spinel Al2HgS4, at 600 K
functional: r2SCAN
median free path (heat carriers): 5.0 nm
median speed (heat carriers): 2.5 km/s
median lifetime (heat carriers): 2.3 ps